With r2SCAN, we obtain for Al3Ca2Ir (R-3m) an imaginary part of the interband dielectric function at 0.5 eV of 75, an imaginary part of the interband dielectric function at 0.75 eV of 39, an imaginary part of the interband dielectric function at 1 eV of 28, an imaginary part of the interband dielectric function at 1.25 eV of 30, an imaginary part of the interband dielectric function at 1.5 eV of 22 and an imaginary part of the interband dielectric function at 2 eV of 13.
With r2SCAN, we obtain for Mg4Ir2AlSi (P-6m2) an imaginary part of the interband dielectric function at 0.5 eV of 6.4, an imaginary part of the interband dielectric function at 0.75 eV of 15, an imaginary part of the interband dielectric function at 1 eV of 8.8, an imaginary part of the interband dielectric function at 1.25 eV of 11, an imaginary part of the interband dielectric function at 1.5 eV of 13 and an imaginary part of the interband dielectric function at 2 eV of 11.